When YbTe3O8 [P-1, triclinic] is calculated with DFT (r2SCAN), the electrons per atom (filled shells, Yb 5d) is 0.9, the band centre from the Fermi level (filled shells, Yb 5d) is -5.55 eV, the electrons per atom (filled shells, Yb 4f) is 13.4, the band centre from the Fermi level (filled shells, Yb 4f) is -1.21 eV, the electrons per atom (filled shells, Te 5s) is 1.3 and the band centre from the Fermi level (filled shells, Te 5s) is -10.84 eV.
We ran DFT (r2SCAN) on TiNi5Al4 [P4/mmm] and found that its electrons per atom (filled shells, Ti 3d) is 2.9, its band centre from the Fermi level (filled shells, Ti 3d) is -2.02 eV, its electrons per atom (filled shells, Ni 3d) is 8.9, its band centre from the Fermi level (filled shells, Ni 3d) is -2.42 eV, its electrons per atom (filled shells, Al 3p) is 2.4 and its band centre from the Fermi level (filled shells, Al 3p) is -4.52 eV.
When ZnRhTiMg [P4mm, tetragonal] is calculated with DFT (r2SCAN), the electrons per atom (filled shells, Ti 3d) is 3.0, the band centre from the Fermi level (filled shells, Ti 3d) is -2.16 eV, the electrons per atom (filled shells, Rh 4d) is 8.5, the band centre from the Fermi level (filled shells, Rh 4d) is -3.07 eV, the electrons per atom (filled shells, Zn 3d) is 10 and the band centre from the Fermi level (filled shells, Zn 3d) is -7.39 eV.
When Mo5Ge3C [P63/mcm, hexagonal] is calculated with DFT (r2SCAN), the electrons per atom (filled shells, Mo 4d) is 5.3, the band centre from the Fermi level (filled shells, Mo 4d) is -3.13 eV, the electrons per atom (filled shells, Ge 4s) is 1.2, the band centre from the Fermi level (filled shells, Ge 4s) is -10.08 eV, the electrons per atom (filled shells, Ge 4p) is 2.7 and the band centre from the Fermi level (filled shells, Ge 4p) is -4.37 eV.